DFT results

formula & space group & system & functional & remark & ionization potential [eV] \\
\hline
(001) alpha-dimagnesium tricarbide surface & - & 3.7 Å thick film & DFT-HSE06 & - & 4.3 \\
(010) IrSiTe surface & P2$_{1}$/c & 9.4 Å thick film & DFT-r2SCAN & - & 5.0 \\
(110) Zn$_{2}$PAt surface & I-42d & 8.5 Å thick film & mBEEF & - & 6.0 \\
K2PdF3Br & Amm2 & (010) surface, 14.8 Å film & r2SCAN+D3(BJ) & - & 4.9 \\
ZrHf$_{2}$S$_{4}$Se$_{2}$ & - & nanosheet & DFT-HSE06 & - & 6.7 \\
WSeTe & Pmmn & nanosheet, 2 monolayers & r2SCAN+rVV10 & - & 5.0 \\
(100) CuCsF$_{3}$ surface & P4/mbm & 6.4 Å thick film & r2SCAN+rVV10 & - & 6.4 \\
ordered In$_{0.5}$Ga$_{0.5}$S$_{0.75}$Se$_{0.25}$ & Cm & nanosheet, 1L & HSE06+D3 & doubtful & 6.7 \\
(100) MgSrBaAs$_{2}$ surface & Cmc2$_{1}$ & 4.5 Å thick film & DFT-PBEsol & - & 2.6 \\
Ga2PSb & I-42d & (110) surface, 4.1 Å film & r2SCAN+D3(BJ) & - & 5.4 \\
(010) AgBaSbSe$_{3}$ surface & P2$_{1}$/m & 10.6 Å thick film & BLYP & - & 4.1 \\
(10-10) SrRa$_{2}$Po$_{3}$ surface & P-3m1 & 17.4 Å thick film & TM & - & 4.2 \\
(110) BiAsSe surface & Pnma & 8.7 Å thick film & mBEEF & - & 5.0 \\
(11-20) RhKSe$_{2}$ surface & P-3m1 & 9.6 Å thick film & r2SCAN+rVV10 & - & 3.8 \\
Sn$_{5}$GeS$_{6}$ & - & nanosheet & DFT-PBEsol & doubtful & 4.5 \\
(010) AgRb$_{2}$Cl$_{7}$ surface & C2/m & 10.3 Å thick film & DFT-HSE06 & - & 7.7 \\
(001) GeSi$_{5}$ surface & P2/c & H-terminated 12.3 Å slab & optB88-vdW & doubtful: the cells may differ in a second way, such as a distortion that only some of them made, so their differences needn't come from the stated change & 5.1 \\
(11-20) Cu$_{2}$MgSe$_{2}$ surface & R-3m & 11.7 Å thick film & MVS & - & 5.2 \\
TlCaI$_{3}$ & - & lead at the thallium position (Pb$_{\mathrm{Tl}}$) in a sheet, 1 out of 6 & DFT-HSE06 & - & 4.4 \\
(010) ordered CdS$_{0.6}$Se$_{0.4}$ surface & Imm2 & 10.5 Å thick film & r2SCAN+D4 & - & 6.1 \\
(001) scheelite-type calcium molybdenum oxide surface & - & 5.7 Å thick film & rev-vdW-DF2 & - & 7.5 \\
RbZnInAs2 & C2/m & (100) surface, 13.5 Å film & HISS & - & 4.2 \\
(010) Cd$_{2}$BaCs$_{2}$Se$_{4}$ surface & C2/m & 6.7 Å thick film & HISS+SOC & - & 4.0 \\
ordered HfS$_{0.2}$Se$_{1.6}$Te$_{0.2}$ & Cm & nanosheet, 1L & vdW-DF2 & - & 5.7 \\